Simulation summary

## In-Ga-Zn oxide (amorphous, 1:3:6 metal atomic ratio), Zn atom (bonded to 3 O; to 4 O without the defect; 2.57 Å from the defect) at an O vacancy holding two H (charge +2; as one H on metal and a hydroxyl; the missing O was bonded to 2 Ga and 1 Zn; nearest metals Ga at 1.8 Å, Ga at 1.9 Å, Zn at 2.6 Å, Zn at 3.2 Å and Ga at 3.4 Å)
r2SCAN results
remark: such values missed their lab check; a learned potential made the glass
zinc-67 quadrupolar coupling C_Q: 56.2 MHz
η (EFG): 0.35

## In-Ga-Zn oxide (amorphous, 1:1:4 metal atomic ratio), Zn atom (bonded to 4 O; 4.00 Å from the defect) at an O vacancy (charge 0; the missing O was bonded to 1 Ga and 2 Zn; nearest metals Ga at 1.5 Å, Zn at 1.7 Å, Zn at 2.2 Å, Zn at 3.1 Å and Zn at 3.2 Å)
LAK on r2SCAN geometries results
remark: such values missed their lab check; a learned potential made the glass; the sign means little, as η is near 1
zinc-67 quadrupolar coupling C_Q: 15.1 MHz

## In-Ga-Zn oxide (amorphous, 2:1:3 metal atomic ratio), Zn atom (bonded to 4 O at 1.93 to 2.16 Å) (the lower in coupling of 2 such), non-defective cell, melt-quench realization 6
r2SCAN results
remark: such values missed their lab check; a learned potential made the glass
zinc-67 quadrupolar coupling C_Q: -19.2 MHz
η (EFG): 0.81

## amorphous Ga-Zn-O with Ga:Zn = 1:1, Zn atom (bonded to 4 O; 3.25 Å from the defect) at an O vacancy holding two H (charge 0; as two H on metals; the missing O was bonded to 1 Ga and 2 Zn; nearest metals Ga at 1.8 Å, Zn at 2.0 Å, Zn at 2.1 Å, Zn at 2.8 Å and Zn at 3.7 Å)
LAK on r2SCAN geometries results
remark: such values missed their lab check; a learned potential made the glass
zinc-67 quadrupolar coupling C_Q: -23.8 MHz